Relaxed structures from a DFT study of Pb on Ge's site at the perfect screw dislocation in Ge (Fd-3m)

They can include metastable forms and reference structures, such as a clean host or a free molecule. Learned potentials proposed many of the starting structures, and made any amorphous part.

The defect in the dipole's cell (Ge575Pb, charge -2), relaxed in r2SCAN:
576
Lattice="21.2816 -19.7002 2.0054 20.7081 19.7002 -2.014 0 0 16.0607" pbc="T T T"
Ge 30.154 10.284 -0.956
Ge 13.863 6.896 -0.659
Ge 27.811 7.037 -0.705
Ge 13.871 9.354 -0.728
Ge 27.827 9.49 -0.73
Ge 16.189 10.191 -0.581
Ge 16.191 12.648 -0.56
Ge 25.485 13.594 -0.593
Ge 18.55 6.127 -0.479
Ge 25.502 6.192 -0.521
Ge 20.861 6.977 -0.458
Ge 20.855 9.436 -0.512
Ge 23.17 10.284 -0.547
Ge 23.167 12.745 -0.511
Ge 18.502 13.5 -0.482
Ge 25.501 3.734 -0.383
Ge 18.482 15.958 -0.363
Ge 23.203 2.883 -0.294
Ge 18.582 3.67 -0.325
Ge 20.788 16.815 -0.332
Ge 20.727 19.27 -0.097
Ge 16.448 0.371 -0.021
Ge 40.826 0.393 -0.044
Ge 36.171 3.576 0.046
Ge 14.194 -0.488 0.075
Ge 5.844 0.481 0.071
Pb 32.256 3.803 0.107
Ge 5.717 2.926 0.34
Ge 25.736 -3.683 0.412
Ge 14.12 -2.947 0.389
Ge 30.047 0.5 0.356
Ge 28.049 -2.848 0.566
Ge 8.046 3.67 0.593
Ge 11.839 -3.872 0.671
Ge 8.049 6.149 0.714
Ge 11.819 -6.291 0.76
Ge 30.455 -6.971 0.862
Ge 10.358 9.417 0.996
Ge 9.458 -6.962 1.1
Ge 10.364 6.953 1.074
Ge 31.281 7.171 1.056
Ge 31.302 9.583 1.061
Ge 32.769 -6.162 1.211
Ge 12.693 10.193 1.228
Ge 32.756 -3.677 1.306
Ge 28.956 6.306 1.307
Ge 26.666 10.301 1.324
Ge 7.067 -2.766 1.437
Ge 12.758 2.784 1.397
Ge 15.05 6.096 1.399
Ge 17.366 9.387 1.441
Ge 24.344 9.472 1.447
Ge 26.67 12.767 1.365
Ge 15.004 13.496 1.414
Ge 35.082 -2.908 1.526
Ge 28.743 3.881 1.484
Ge 17.37 6.929 1.501
Ge 24.342 7.012 1.495
Ge 19.679 10.236 1.493
Ge 19.674 12.694 1.519
Ge 21.986 13.542 1.518
Ge 4.756 -3.639 1.563
Ge 15.07 3.634 1.569
Ge 22.031 6.162 1.562
Ge 21.96 15.999 1.644
Ge 10.767 -0.568 1.676
Ge 19.754 2.847 1.718
Ge 26.535 2.915 1.694
Ge 22.053 3.702 1.707
Ge 34.97 -0.435 1.761
Ge 26.614 0.445 1.938
Ge 37.306 0.358 1.896
Ge 17.541 -0.46 2.047
Ge 24.361 -0.414 2.017
Ge 2.3 0.434 1.96
Ge 12.983 0.366 1.993
Ge 19.841 0.394 1.997
Ge 6.983 -0.333 2.1
Ge 20.078 -16.852 2.221
Ge 37.168 2.804 2.164
Ge 22.373 -15.991 2.263
Ge 22.226 -3.713 2.307
Ge 17.596 -2.917 2.282
Ge 22.329 -13.533 2.41
Ge 19.949 -7.016 2.437
Ge 22.262 -6.17 2.448
Ge 15.29 -3.76 2.398
Ge 24.529 -2.86 2.353
Ge 4.555 3.741 2.357
Ge 15.323 -13.661 2.525
Ge 17.647 -12.795 2.452
Ge 24.64 -12.687 2.493
Ge 17.64 -10.327 2.518
Ge 24.634 -10.228 2.532
Ge 19.959 -9.478 2.471
Ge 15.302 -6.213 2.533
Ge 26.952 -6.925 2.616
Ge 10.629 -2.89 2.619
Ge 26.949 -9.382 2.674
Ge 29.296 -3.655 2.697
Ge 9.211 3.014 2.722
Ge 12.968 -9.479 2.753
Ge 12.986 -7.033 2.756
Ge 29.29 -6.125 2.812
Ge 32.262 3.91 2.844
Ge 9.11 0.606 3.031
Ge 30.065 0.639 3
Ge 32.452 6.317 3.006
Ge 11.548 6.107 3.149
Ge 30.133 10.355 3.121
Ge 33.975 -7.051 3.216
Ge 8.291 -6.111 3.185
Ge 8.315 -3.641 3.291
Ge 31.606 -2.887 3.348
Ge 11.554 3.64 3.31
Ge 13.864 9.393 3.289
Ge 27.819 9.512 3.33
Ge 30.028 3.059 3.372
Ge 13.871 6.926 3.36
Ge 27.808 7.053 3.365
Ge 16.189 10.21 3.42
Ge 16.181 12.67 3.429
Ge 25.483 13.581 3.412
Ge 36.268 -3.735 3.533
Ge 18.546 6.115 3.534
Ge 25.494 6.21 3.514
Ge 20.854 9.428 3.501
Ge 23.169 10.275 3.468
Ge 23.167 12.734 3.5
Ge 18.497 13.511 3.525
Ge 3.554 -2.841 3.626
Ge 16.265 2.812 3.636
Ge 20.857 6.969 3.557
Ge 18.478 15.97 3.641
Ge 38.584 -2.914 3.654
Ge 18.576 3.657 3.691
Ge 25.442 3.754 3.691
Ge 20.784 16.821 3.677
Ge 23.17 2.886 3.768
Ge 38.534 -0.455 3.865
Ge 27.943 -0.34 3.892
Ge 33.927 0.414 3.911
Ge 40.837 0.397 3.936
Ge 20.711 19.276 3.932
Ge 3.395 -0.396 3.956
Ge 20.996 -0.433 4.038
Ge 16.309 0.363 4.002
Ge 23.274 0.429 4.014
Ge 5.65 0.464 4.049
Ge 13.993 -0.503 4.125
Ge 23.539 -16.813 4.24
Ge 18.805 -16.038 4.217
Ge 18.759 -3.742 4.306
Ge 21.062 -2.888 4.285
Ge 31.738 -0.561 4.3
Ge 36.027 3.649 4.294
Ge 18.827 -13.582 4.434
Ge 21.146 -12.733 4.426
Ge 18.785 -6.2 4.439
Ge 25.738 -3.645 4.424
Ge 14.121 -2.945 4.406
Ge 5.729 2.925 4.352
Ge 25.812 -13.503 4.502
Ge 21.136 -10.271 4.479
Ge 16.471 -9.501 4.545
Ge 23.455 -9.425 4.524
Ge 16.471 -7.041 4.524
Ge 23.449 -6.963 4.481
Ge 33.691 2.842 4.492
Ge 14.13 -12.8 4.621
Ge 25.768 -6.112 4.578
Ge 28.05 -2.773 4.554
Ge 8 3.86 4.645
Ge 28.132 -12.686 4.678
Ge 14.154 -10.34 4.692
Ge 28.13 -10.229 4.695
Ge 11.786 -3.679 4.652
Ge 8.006 6.279 4.743
Ge 11.775 -6.154 4.769
Ge 30.463 -6.988 4.883
Ge 30.458 -9.446 4.955
Ge 10.364 9.424 5.013
Ge 10.361 6.967 5.081
Ge 31.298 7.073 5.059
Ge 31.323 9.512 5.065
Ge 9.443 -6.902 5.164
Ge 32.818 -6.293 5.211
Ge 32.825 -3.869 5.286
Ge 29.001 6.191 5.33
Ge 12.693 10.205 5.272
Ge 7.079 -2.81 5.423
Ge 12.772 2.746 5.442
Ge 15.049 6.082 5.411
Ge 17.367 9.385 5.441
Ge 26.641 10.332 5.354
Ge 26.649 12.786 5.396
Ge 15.02 13.472 5.43
Ge 35.103 -2.921 5.547
Ge 28.947 3.711 5.483
Ge 17.368 6.926 5.511
Ge 24.332 7.019 5.525
Ge 24.331 9.478 5.474
Ge 19.681 10.236 5.503
Ge 19.678 12.696 5.523
Ge 21.992 13.547 5.526
Ge 4.764 -3.66 5.565
Ge 15.08 3.615 5.587
Ge 22.022 6.168 5.584
Ge 21.971 16.007 5.648
Ge 9.085 0.556 5.674
Ge 19.733 2.849 5.748
Ge 26.644 2.928 5.683
Ge 22.026 3.71 5.75
Ge 35.176 -0.445 5.823
Ge 37.445 0.372 5.932
Ge 26.812 0.478 5.923
Ge 17.534 -0.465 6.015
Ge 6.87 -0.381 5.964
Ge 24.501 -0.395 6.027
Ge 2.302 0.432 6.017
Ge 19.815 0.394 5.991
Ge 20.011 -16.849 6.193
Ge 22.331 -16 6.247
Ge 12.873 0.326 6.159
Ge 37.256 2.818 6.234
Ge 22.241 -3.697 6.325
Ge 17.586 -2.92 6.29
Ge 4.548 3.74 6.349
Ge 22.326 -13.542 6.419
Ge 15.284 -3.772 6.418
Ge 24.551 -2.843 6.378
Ge 17.649 -12.765 6.47
Ge 24.641 -12.695 6.505
Ge 17.644 -10.306 6.536
Ge 24.63 -10.237 6.544
Ge 19.963 -9.463 6.489
Ge 19.957 -7.004 6.455
Ge 15.301 -6.227 6.541
Ge 22.272 -6.156 6.466
Ge 15.327 -13.598 6.575
Ge 26.95 -6.953 6.622
Ge 9.215 2.886 6.587
Ge 12.969 -9.493 6.735
Ge 26.956 -9.419 6.68
Ge 12.976 -7.034 6.719
Ge 29.272 -3.664 6.677
Ge 29.275 -6.132 6.818
Ge 10.628 -3.013 6.786
Ge 32.496 3.643 6.751
Ge 31.729 -0.611 6.944
Ge 32.516 6.123 6.921
Ge 10.735 -0.605 7.066
Ge 30.154 10.292 7.126
Ge 8.263 -6.091 7.238
Ge 31.623 -3.027 7.221
Ge 11.528 6.099 7.156
Ge 33.977 -7.038 7.28
Ge 11.516 3.63 7.29
Ge 27.816 7.049 7.336
Ge 13.872 9.353 7.297
Ge 27.823 9.499 7.316
Ge 8.273 -3.63 7.357
Ge 13.864 6.896 7.368
Ge 16.193 10.183 7.429
Ge 16.2 12.635 7.435
Ge 25.479 13.599 7.447
Ge 36.294 -3.773 7.531
Ge 30.187 2.899 7.452
Ge 25.509 6.201 7.524
Ge 20.851 9.44 7.522
Ge 23.165 10.29 7.491
Ge 23.161 12.751 7.523
Ge 18.507 13.495 7.537
Ge 3.575 -2.843 7.629
Ge 18.547 6.132 7.554
Ge 20.859 6.981 7.58
Ge 18.495 15.952 7.649
Ge 38.597 -2.922 7.672
Ge 16.273 2.82 7.667
Ge 18.572 3.674 7.718
Ge 25.519 3.744 7.693
Ge 20.798 16.812 7.686
Ge 33.877 0.326 7.817
Ge 23.217 2.89 7.768
Ge 38.56 -0.468 7.919
Ge 20.748 19.267 7.915
Ge 3.538 -0.394 7.972
Ge 20.978 -0.429 8.029
Ge 27.848 -0.39 8.039
Ge 16.447 0.372 8.012
Ge 23.278 0.43 7.984
Ge 40.84 0.396 7.971
Ge 14.193 -0.488 8.108
Ge 5.852 0.476 8.094
Ge 23.527 -16.809 8.231
Ge 18.862 -16.027 8.251
Ge 18.755 -3.734 8.318
Ge 21.06 -2.883 8.297
Ge 30.066 0.557 8.328
Ge 36.086 3.616 8.335
Ge 18.837 -13.572 8.444
Ge 21.152 -12.727 8.436
Ge 25.751 -3.664 8.44
Ge 14.12 -2.948 8.422
Ge 5.728 2.924 8.351
Ge 25.814 -13.504 8.521
Ge 21.141 -10.269 8.492
Ge 23.458 -9.424 8.537
Ge 16.464 -7.042 8.543
Ge 23.451 -6.965 8.495
Ge 18.779 -6.195 8.454
Ge 14.141 -12.781 8.645
Ge 16.471 -9.5 8.567
Ge 25.771 -6.126 8.588
Ge 28.068 -2.815 8.59
Ge 33.775 2.742 8.597
Ge 8.053 3.668 8.613
Ge 28.126 -12.667 8.743
Ge 14.142 -10.312 8.714
Ge 28.126 -10.214 8.739
Ge 11.838 -3.873 8.706
Ge 8.05 6.146 8.741
Ge 11.822 -6.293 8.796
Ge 30.461 -6.978 8.89
Ge 30.463 -9.442 8.971
Ge 31.362 6.941 9.032
Ge 10.358 9.41 9.026
Ge 10.364 6.947 9.102
Ge 31.362 9.417 9.054
Ge 9.461 -6.955 9.167
Ge 32.779 -6.182 9.241
Ge 32.789 -3.705 9.338
Ge 28.997 6.28 9.322
Ge 12.694 10.18 9.259
Ge 12.75 2.785 9.43
Ge 29.029 3.862 9.441
Ge 15.046 6.098 9.43
Ge 26.665 10.301 9.367
Ge 26.667 12.768 9.405
Ge 15.032 13.419 9.429
Ge 35.14 -2.996 9.55
Ge 7.063 -2.763 9.481
Ge 17.364 6.937 9.531
Ge 24.347 7.016 9.535
Ge 17.359 9.395 9.469
Ge 24.341 9.476 9.484
Ge 19.673 10.24 9.524
Ge 19.667 12.697 9.549
Ge 4.751 -3.634 9.598
Ge 15.06 3.635 9.601
Ge 22.034 6.165 9.598
Ge 21.978 13.547 9.551
Ge 10.763 -0.567 9.71
Ge 26.733 2.919 9.684
Ge 21.954 16.003 9.677
Ge 35.061 -0.562 9.781
Ge 19.754 2.85 9.758
Ge 22.056 3.704 9.753
Ge 37.361 0.35 9.929
Ge 24.383 -0.4 10.047
Ge 2.317 0.434 9.977
Ge 12.979 0.366 10.025
Ge 19.84 0.396 10.032
Ge 26.645 0.453 9.97
Ge 17.54 -0.461 10.081
Ge 6.978 -0.33 10.136
Ge 20.09 -16.846 10.198
Ge 37.394 2.811 10.2
Ge 22.382 -15.986 10.254
Ge 22.237 -3.704 10.336
Ge 17.594 -2.92 10.314
Ge 22.329 -13.53 10.432
Ge 15.288 -3.768 10.429
Ge 24.542 -2.849 10.382
Ge 4.573 3.742 10.365
Ge 17.659 -12.775 10.488
Ge 24.641 -12.685 10.518
Ge 19.965 -9.468 10.503
Ge 19.955 -7.008 10.467
Ge 22.269 -6.162 10.478
Ge 15.338 -13.618 10.588
Ge 17.648 -10.314 10.554
Ge 24.636 -10.226 10.558
Ge 26.958 -6.923 10.643
Ge 15.3 -6.224 10.565
Ge 26.951 -9.381 10.7
Ge 29.319 -3.657 10.717
Ge 10.626 -2.89 10.653
Ge 12.983 -9.504 10.783
Ge 12.985 -7.052 10.786
Ge 29.297 -6.128 10.837
Ge 9.202 3.014 10.753
Ge 32.63 3.593 10.898
Ge 30.106 0.588 10.969
Ge 32.571 6.076 10.972
Ge 9.106 0.607 11.067
Ge 30.178 10.252 11.116
Ge 33.981 -7.068 11.248
Ge 8.29 -6.111 11.235
Ge 11.544 6.105 11.181
Ge 8.312 -3.639 11.336
Ge 11.545 3.639 11.342
Ge 13.861 9.39 11.324
Ge 31.636 -2.909 11.368
Ge 30.249 2.982 11.369
Ge 13.867 6.924 11.394
Ge 27.844 7.018 11.389
Ge 27.84 9.48 11.351
Ge 25.475 13.584 11.445
Ge 36.33 -3.846 11.531
Ge 25.521 6.197 11.537
Ge 20.847 9.432 11.533
Ge 16.188 10.201 11.463
Ge 23.162 10.28 11.5
Ge 16.183 12.657 11.48
Ge 23.159 12.739 11.533
Ge 18.539 6.122 11.565
Ge 20.851 6.973 11.587
Ge 18.496 13.504 11.564
Ge 38.614 -2.942 11.676
Ge 3.547 -2.836 11.66
Ge 16.256 2.811 11.666
Ge 18.564 3.662 11.719
Ge 25.547 3.739 11.676
Ge 18.478 15.961 11.684
Ge 20.781 16.819 11.718
Ge 23.239 2.887 11.775
Ge 38.591 -0.485 11.882
Ge 27.979 -0.354 11.913
Ge 34.087 0.227 11.901
Ge 3.39 -0.391 11.989
Ge 16.305 0.362 12.032
Ge 23.291 0.431 12.044
Ge 40.884 0.384 11.957
Ge 20.713 19.273 11.978
Ge 21.007 -0.429 12.067
Ge 5.644 0.468 12.083
Ge 23.566 -16.811 12.232
Ge 18.964 -16.028 12.239
Ge 13.989 -0.507 12.155
Ge 18.764 -3.739 12.336
Ge 21.069 -2.884 12.314
Ge 31.807 -0.574 12.265
Ge 36.316 3.636 12.257
Ge 14.117 -2.951 12.436
Ge 5.716 2.929 12.383
Ge 18.852 -13.573 12.463
Ge 25.814 -13.504 12.526
Ge 21.163 -12.722 12.456
Ge 21.147 -10.262 12.509
Ge 23.456 -6.958 12.509
Ge 18.789 -6.198 12.47
Ge 25.748 -3.644 12.451
Ge 16.482 -9.5 12.584
Ge 23.464 -9.419 12.553
Ge 16.475 -7.041 12.557
Ge 25.775 -6.111 12.606
Ge 28.066 -2.785 12.574
Ge 34.151 2.597 12.559
Ge 14.173 -12.797 12.663
Ge 28.133 -12.688 12.704
Ge 14.166 -10.34 12.736
Ge 28.128 -10.233 12.723
Ge 11.783 -3.69 12.681
Ge 7.99 3.86 12.678
Ge 11.777 -6.168 12.793
Ge 8.002 6.279 12.774
Ge 30.46 -7 12.91
Ge 30.456 -9.455 12.984
Ge 10.36 9.423 13.046
Ge 31.362 6.907 13.068
Ge 10.357 6.966 13.114
Ge 31.359 9.394 13.067
Ge 9.465 -6.974 13.173
Ge 32.813 -6.314 13.243
Ge 32.829 -3.897 13.318
Ge 12.689 10.202 13.308
Ge 15.046 6.081 13.443
Ge 29.03 6.151 13.364
Ge 26.65 10.319 13.368
Ge 26.653 12.775 13.415
Ge 35.169 -3.114 13.539
Ge 7.071 -2.801 13.456
Ge 12.764 2.745 13.474
Ge 29.056 3.674 13.481
Ge 17.364 6.928 13.548
Ge 24.338 7.011 13.539
Ge 17.362 9.39 13.487
Ge 24.336 9.471 13.493
Ge 19.678 10.237 13.539
Ge 15.017 13.454 13.494
Ge 4.757 -3.656 13.599
Ge 15.073 3.614 13.619
Ge 22.025 6.166 13.604
Ge 19.673 12.697 13.564
Ge 21.988 13.548 13.563
Ge 9.08 0.558 13.71
Ge 26.715 2.906 13.692
Ge 22.044 3.707 13.744
Ge 21.965 16.008 13.69
Ge 35.301 -0.711 13.772
Ge 19.744 2.849 13.757
Ge 37.493 0.334 13.931
Ge 17.534 -0.466 14.042
Ge 6.862 -0.374 14
Ge 19.816 0.394 14.015
Ge 26.845 0.456 13.955
Ge 24.519 -0.397 14.055
Ge 2.301 0.433 14.058
Ge 20.153 -16.858 14.197
Ge 12.869 0.325 14.189
Ge 37.525 2.808 14.185
Ge 22.426 -15.996 14.262
Ge 17.586 -2.921 14.318
Ge 22.343 -13.539 14.447
Ge 15.283 -3.774 14.447
Ge 22.248 -3.696 14.353
Ge 24.559 -2.846 14.406
Ge 4.549 3.742 14.396
Ge 17.673 -12.763 14.51
Ge 24.652 -12.69 14.534
Ge 19.974 -9.459 14.521
Ge 19.962 -7 14.486
Ge 22.277 -6.155 14.495
Ge 15.361 -13.617 14.612
Ge 17.659 -10.303 14.574
Ge 24.636 -10.234 14.574
Ge 15.299 -6.23 14.572
Ge 9.204 2.888 14.622
Ge 26.96 -9.419 14.709
Ge 12.973 -7.039 14.748
Ge 26.95 -6.955 14.652
Ge 29.266 -3.671 14.704
Ge 12.971 -9.5 14.763
Ge 29.273 -6.137 14.845
Ge 10.629 -3.016 14.811
Ge 31.712 -0.598 14.905
Ge 10.733 -0.608 15.094
Ge 34.193 2.478 15.075
Ge 32.503 6.284 15.129
Ge 8.269 -6.11 15.232
Ge 31.61 -3.011 15.232
Ge 11.527 6.1 15.189
Ge 33.97 -7.041 15.319
Ge 11.51 3.631 15.324
Ge 8.276 -3.644 15.368
Ge 36.288 -3.796 15.61
Ge 33.97 0.131 15.62
Ge 38.588 -2.931 15.716
Ge 3.569 -2.841 15.666
Ge 16.28 2.819 15.69
Ge 29.858 2.836 15.663
Ge 38.546 -0.476 15.958
Ge 3.53 -0.392 16.015
Ge 23.278 0.425 16.005
Ge 20.978 -0.431 16.052
Ge 27.838 -0.433 16.089
Ge 19.056 -16.025 16.243
Ge 23.531 -16.809 16.288
Ge 18.758 -3.732 16.347
Ge 21.062 -2.884 16.323
Ge 18.867 -13.578 16.475
Ge 21.17 -12.722 16.468
Ge 21.149 -10.267 16.524
Ge 23.447 -6.971 16.526
Ge 18.783 -6.19 16.483
Ge 25.814 -13.502 16.556
Ge 16.478 -9.487 16.599
Ge 23.462 -9.426 16.568
Ge 16.47 -7.032 16.574
Ge 25.764 -6.139 16.62
Ge 14.143 -12.751 16.684
Ge 14.15 -10.288 16.744
Ge 28.126 -12.665 16.776
Ge 28.125 -10.211 16.772
Ge 30.461 -9.436 17.004
